[HSE06 hybrid DFT] NaInPaBr6 [P-31c]: computed minimum direct band gap = 3.25 eV
[r2SCAN meta-GGA] Ca₂Pd₃P [R3̄m]: product of resistivity and electron mean free path along the least favourable axis = 17.9 ×10⁻¹⁶ Ω m²
[r2SCAN meta-GGA] AgTaF₆ [P4₂/mcm]: E_f = -2.97 eV per atom
[r2SCAN+U+rVV10 shifted to the HSE06 gap] Ni₅CoBr₁₂ [C2/m]: optical absorption edge at 1 μm⁻¹ (direct transitions only) = 3.74 eV, computed absorption onset energy minus bandgap = 0.36 eV, optical absorption edge at 10 μm⁻¹ (direct transitions only) = 3.89 eV, direct absorption coefficient at 589 nm = 0.00 per μm, theoretical maximum power conversion efficiency of a 0.5 μm thick solar cell from direct absorption = 0.7 %
[r2SCAN meta-GGA] Ti6Pd5Al [Immm]: C11 = 184 GPa, C12 = 128 GPa, C13 = 141 GPa, C22 = 214 GPa, C23 = 140 GPa, C33 = 173 GPa
[r2SCAN meta-GGA] TaNi₃Pt₄ [I4/mmm]: slope of ln(magnetic moment) vs. ln(volume) = 2.40, bulk modulus = 237 GPa
[r2SCAN meta-GGA] Sr₂CuAu₃Ge₄ [P4̄m2]: Cu 3d orbital occupancy per atom = 9.7, centre of gravity of the occupied Cu 3d states with respect to the Fermi energy = -2.90 eV, Au 5d orbital occupancy per atom = 9.6, centre of gravity of the occupied Au 5d states with respect to the Fermi energy = -5.23 eV, Ge 4s orbital occupancy per atom = 1.7, centre of gravity of the occupied Ge 4s states with respect to the Fermi energy = -8.44 eV
[r2SCAN+U] Cu₂SnF₈ [C2/m]: Vzz at the Cu nucleus = 23.7 ×10²¹ V/m², Cu-site field-gradient asymmetry parameter = 0.66, Cu NQCC (absolute value) = 126 MHz, highest zero-field quadrupole resonance frequency of the Cu nuclei = 67.3 MHz, Vzz at the Sn nucleus = 5.69 ×10²¹ V/m², Sn-site field-gradient asymmetry parameter = 0.28
[r2SCAN meta-GGA] K₂Ti₄O₉ [C2/m]: mean net atomic charge of K from Bader analysis = 0.87 e, mean net atomic charge of Ti from Bader analysis = 2.30 e, mean net atomic charge of O from Bader analysis = -1.22 e
[r2SCAN+U] 2H delafossite CuFeO₂: avg. Bader vol. (Cu) = 14.7 Å3, avg. Bader vol. (Fe) = 7.6 Å3, avg. Bader vol. (O) = 11.7 Å3
[r2SCAN meta-GGA] CuAsS₂ [Pna2₁]: As NQCC (absolute value) = 142 MHz, highest zero-field quadrupole resonance frequency of the As nuclei = 72.8 MHz
[r2SCAN+U] Na₃LiCuTeO₆ [C2]: mean net atomic charge of Na from Bader analysis = 0.87 e, mean net atomic charge of Li from Bader analysis = 0.90 e, mean net atomic charge of Cu from Bader analysis = 1.19 e, mean net atomic charge of Te from Bader analysis = 3.35 e, mean net atomic charge of O from Bader analysis = -1.34 e
[r2SCAN+U] BaMn(AsO₄)₂ [C2/m]: conduction-band effective mass = 15.00 mₑ
[r2SCAN+U] Ba₃Fe₂WO₉ [P6₃mc]: G = 62.1 GPa, Young modulus = 161 GPa, Poisson's ratio = 0.29, volumetric mass density = 6.90 g/cc, bulk modulus = 129 GPa, universal anisotropic index = 0.28
[r2SCAN meta-GGA] Sr3Ag2O5 [Immm]: Re εr at 633 nm wavelength = 2.2, dielectric loss factor ε″ at 633 nm wavelength = 1.4
[r2SCAN+U] C-type VP₃O₉: me* (20° from a*) = 15 mₑ, effective electron mass at 20° to the c direction = 23 mₑ
[HSE06 hybrid DFT] K2NpSnO6 [Fm-3m]: computed bandgap = 3.30 eV
[HSE06 hybrid DFT] MgAl₂O₄ [Cm]: computed bandgap = 6.48 eV
[r2SCAN meta-GGA] Ca₂Pd₄Sn₃Ge [P4̄m2]: shortest Pd–Sn distance = 2.61 Å, shortest Pd–Ge distance = 2.62 Å, shortest Ca–Pd distance = 3.40 Å
[r2SCAN meta-GGA] Ag9In2Bi [P4/mmm]: Ag 4d orbital occupancy per atom = 9.8, centre of gravity of the occupied Ag 4d states with respect to the Fermi energy = -5.02 eV, In 5s orbital occupancy per atom = 1.4, centre of gravity of the occupied In 5s states with respect to the Fermi energy = -5.94 eV, In 5p orbital occupancy per atom = 2.5, centre of gravity of the occupied In 5p states with respect to the Fermi energy = -3.36 eV
[r2SCAN meta-GGA] Sr2Au4SnGe3 [P-4m2]: Au 5d orbital occupancy per atom = 9.6, centre of gravity of the occupied Au 5d states with respect to the Fermi energy = -5.04 eV, Sn 5s orbital occupancy per atom = 1.6, centre of gravity of the occupied Sn 5s states with respect to the Fermi energy = -7.34 eV, Sn 5p orbital occupancy per atom = 2.9, centre of gravity of the occupied Sn 5p states with respect to the Fermi energy = -3.28 eV
[r2SCAN meta-GGA] Rb5Zr4F21 [P21]: shortest Zr–F distance = 1.97 Å, shortest Rb–F distance = 2.73 Å
[r2SCAN with spin–orbit coupling] ZnGa2Te3Se [P1]: split-off energy Δso = 0.74 eV, spin-orbit-induced spin splitting in the valence band = 6 meV, α (VB spin splitting) = 0.29 eV Å, CB spin splitting = 11 meV, spin-splitting parameter α of the conduction band = 0.44 eV Å
[r2SCAN+rVV10] C₁₅H₁₃N₃ [P1̄]: mean net atomic charge of C from Bader analysis = 0.20 e, mean net atomic charge of H from Bader analysis = 0.06 e, mean net atomic charge of N from Bader analysis = -1.29 e